First-principles data

DFT-LDA gives Ge3Ga2Te6 (space group R3m) (+2% biaxial strain in the (0001) plane) an average DOS within approximately ±0.4 eV of the Fermi level of 0.342 states/eV per atom.
PBE+D3(BJ) predicts that Mo2Re2S7Se (space group P3m1) (+1.5% biaxial strain in the (0001) plane) has an average DOS within approximately ±0.4 eV of the Fermi level of 0.445 states/eV per atom, an E(ε) − E(0) of 3.959 meV/atom and an average in-plane stress (tensile positive) of 2.584 GPa.
DFT-LDA predicts that VO$_2$ (space group #87) (at 5 GPa) (remark: doubtful: the average over energy may be far from the value at the Fermi level itself, and can even change the other way) has an average DOS within approximately ±0.4 eV of the Fermi level of 0.483 states/eV per atom and a spin polarization near the Fermi level of 78.86 %.
DFT (PBE) gives Au$_2$CuSn$_3$ (space group #194) (-0.75% biaxial strain parallel to (0001)) an average DOS within approximately ±0.4 eV of the Fermi level of 0.336 states/eV per atom.